| Compound | Case | Method | Remark | Quadrupole coupling C_Q of ¹⁷O [MHz] |
|---|---|---|---|---|
| amorphous oxide with a metal composition of In:Ga:Zn = 1:3:2 | O atom (bonded to 1 In and 2 Ga; 3.04 Å from the defect) at an O vacancy (charge 0; the missing O was bonded to 2 In, 1 Ga and 1 Zn; nearest metals In at 1.4 Å, Ga at 1.6 Å, In at 2.5 Å, Zn at 2.6 Å and Ga at 3.7 Å) | HSE06 on r2SCAN geometries | such values missed their lab check; a learned potential made the glass | 3.98 |